Simulation summary

- vitreous Al3O3N, one Ne atom, lowest-energy interstitial site of one cell, centre 2.22 Å from the nearest pristine host atom, shortest contact with the host Ne···O 2.39 Å: PBE0-D3(BJ) on r2SCAN+rVV10 geometries (remark: not checked against measurements; a learned potential made the glass) E_sol (vs. free gas, < 0 if bound) 0.77 eV
- MoP [P-6m2, #187], interstitial iron atom: optB86b-vdW on r2SCAN geometries (remark: not checked against measurements) Fe defect formation energy (reference: elemental bulk Fe) 3.01 eV
- an extra Ni atom in amorphous SiO2 of low density, charge +1, Fermi level at mid-gap, mean over cells' lowest sites: r2SCAN+rVV10 on r2SCAN geometries (remark: not checked against measurements; the glass is a bond-switching model) formation energy in the Ni-rich limit (bulk Ni reference) 2.45 eV, insertion energy relative to an isolated Ni atom -2.40 eV
- Nb2N [P-31m], Cr on Nb's site, rich limits set by the pure elements or spontaneous vacancies, ignoring other compounds: optB86b-vdW on r2SCAN geometries (remark: not checked against measurements) defect formation energy of dissolved Cr, Nb-rich chemical potentials, bulk Cr reference 1.51 eV, defect formation energy of dissolved Cr, N-rich chemical potentials, bulk Cr reference -0.07 eV
- NiAl [Pm-3m, #221], rhenium-on-nickel substitution: r²SCAN (remark: not checked against measurements) solution energy of Re relative to bulk Re and bulk Ni 1.32 eV
- vitreous LaAlO3, one H2O molecule, lowest-energy interstitial site of one cell, centre 2.41 Å from the nearest pristine host atom, shortest contact with the host H···O 1.53 Å: rev-vdW-DF2 on r2SCAN+rVV10 geometries (remark: not checked against measurements; a learned potential made the glass; for the intact gas, which may also react with the glass) E_sol (vs. free gas, < 0 if bound) -0.96 eV
- Ni2Si [Pnma], V on Si's site, rich limits set by the pure elements or spontaneous vacancies, ignoring other compounds: PBEsol on r2SCAN geometries (remark: not checked against measurements) defect formation energy of dissolved V, Ni-rich chemical potentials, bulk V reference -0.18 eV, defect formation energy of dissolved V, Si-rich chemical potentials, bulk V reference 1.69 eV
- TiB2 [P6/mmm, #191], rhodium-on-boron substitution: PBEsol on r2SCAN geometries (remark: not checked against measurements; may not be converged with the cell's size) solution energy of Rh relative to bulk Rh and bulk B 6.00 eV
- Ti2AlC [P63/mmc, #194], bound P–vacancy pair, with the vacancy on the Al site,, P adjacent to 6 Ti and 6 Al, including the cost of creating the Al vacancy, relative to gas-phase P2 and pure aluminum: RPBE on rescaled r2SCAN geometries (remark: not checked against measurements) solution energy E_sol excluding zero-point energy -1.30 eV, E_sol incl. r2SCAN ZPE -1.29 eV
- vitreous MgSiO3, one Kr atom, lowest-energy interstitial site of one cell, centre 2.23 Å from the nearest pristine host atom, shortest contact with the host Kr···O 2.92 Å: r2SCAN on r2SCAN+rVV10 geometries (remark: not checked against measurements; a learned potential made the glass; bonds of the glass change) E_sol (vs. free gas, < 0 if bound) 0.68 eV
- an extra Co atom in amorphous SiO2 of ordinary density, built by bond switching, charge 0, mean over cells' lowest sites: r²SCAN (remark: not checked against measurements; the glass is a bond-switching model) formation energy in the Co-rich limit (bulk Co reference) 3.35 eV, insertion energy relative to an isolated Co atom -1.28 eV
- RuSi [Pm-3m, #221], iron-on-ruthenium substitution, chemical potentials bounded by the elemental phases or spontaneous vacancy formation, competing compounds not considered: r²SCAN (remark: not checked against measurements) defect formation energy of dissolved Fe, Ru-rich chemical potentials, bulk Fe reference 0.10 eV, defect formation energy of dissolved Fe, Si-rich chemical potentials, bulk Fe reference -0.17 eV
- amorphous SiO2 with one OH group to six Si (modelled as Si36O75H6), one NO molecule, at one cell's lowest site, centred 3.14 Å from the nearest atom of the undisturbed glass, closest contact N to H 2.10 Å: r2SCAN+rVV10 (remark: not checked against measurements; the glass is a bond-switching model; the search can miss sites where the gas takes an electron or reacts) E_sol (vs. free gas, < 0 if bound) -0.38 eV, ΔZPE of dissolution 0.03 eV
- vitreous TiSi2O6, one CO2 molecule, lowest-energy interstitial site of one cell, centre 2.98 Å from the nearest pristine host atom, shortest contact with the host O···Ti 2.88 Å: PBE0-D3(BJ) on r2SCAN+rVV10 geometries (remark: not checked against measurements; a learned potential made the glass; for the intact gas, which may also react with the glass) E_sol (vs. free gas, < 0 if bound) -0.48 eV
- Ti2CN [I41/amd, #141], gold-on-nitrogen substitution, ordered phase of the alloy: r²SCAN (remark: not checked against measurements) heat of solution of gold (references: bulk Au, N2) 7.56 eV
- Ru2Al3 [I4/mmm], Ca on Al's site, the lowest of the inequivalent sites: r²SCAN (remark: not checked against measurements) solution energy of Ca relative to bulk Ca and bulk Al 3.12 eV